Simulation summary

compound  method  remark  result
amorphous Al₀.₈P₀.₂O₁.₇/GaN insulator-semiconductor interface  r2SCAN with hybrid band edges  a learned potential made the glass; this method failed a lab check: barrier for electrons  electron barrier 3.416 eV
hexagonal Co(10-11)/tetragonal AgInSe₂(110) interface  r2SCAN+rVV10 with HSE06 band edges  this method failed a lab check: a barrier's change between two metals on one substrate  electron barrier 0.00 eV; hole barrier 0.88 eV
tetragonal MgF₂(100)/cubic HfPdSn(110) interface  r2SCAN+rVV10 with HSE06 band edges  -  valence offset (film less substrate) -6.56 eV; conduction offset (film less substrate) 2.49 eV
Ti5Si3 on Cd2SeTe(110)  DFT (r2SCAN)  -  interface energy 0.80 J/m²
TaRu in contact with GaN(10-10)  DFT (r2SCAN)  -  interface energy 0.63 J/m²
I-43m Li3NbO4(100) on P4mm PbTiO3(210)  r2SCAN+rVV10  -  shortest distance across 1.91 Å; interface dipole -0.52 eV
2D heterostructure MoSeTe/BiI₃  r2SCAN+rVV10  -  binding energy 12.24 meV/Å²; spacing 3.858 Å; interface dipole -0.004 eV
cubic ThTe(110)/tetragonal MgGeAs₂(100) interface  r2SCAN+rVV10  this method failed a lab check: work of separation  work of separation 1.66 J/m²
tetragonal ZnAl₂Se₄(001)/orthorhombic Ca₂Sn(001) interface  r2SCAN+rVV10 with HSE06 band edges  -  valence offset (film less substrate) -2.34 eV; conduction offset (film less substrate) 0.51 eV
orthorhombic Sr₃P₄(010)/monoclinic GdTaO₄(010) interface  r2SCAN+rVV10 with HSE06 band edges  4f levels left out  valence offset (film less substrate) 4.43 eV; conduction offset (film less substrate) 0.33 eV
Pd₅In₃ in contact with GaN(000-1)  DFT (r2SCAN)  -  interface energy 1.75 J/m²
Mo(110) bonded to MgAl₂O₄(001)  r2SCAN+rVV10  -  spacing 2.32 Å
Na(110) bonded to CoSi₂(110)  r2SCAN+rVV10  -  work of separation 1.56 J/m²; work of adhesion (at most twice the metal's surface energy) 0.53 J/m²; contact angle 0 degrees; spacing 2.16 Å
HfNi2Ga on Si(111)  r2SCAN with HSE06 band edges  this method failed its lab check  electron barrier 0.76 eV; hole barrier 0.35 eV
tetragonal AlGaAs₂(112) [zincblende (110)]/tetragonal ZnSnP₂(110) interface, fit 3  r2SCAN+rVV10  not checked against measurements  valence offset (film less substrate) 0.03 eV; conduction offset (film less substrate) 0.12 eV
Pmmn CuTe(001) on I4/mmm Ba2ZrS4(001)  r2SCAN+rVV10  this method failed a lab check: work of separation  work of separation 0.32 J/m²